Computed values

Calculations on barium hexafluorostannate (R-3m, No. 166) with r²SCAN (remark: without LO-TO splitting) yield a top zone-centre optical mode of 585 cm^-1.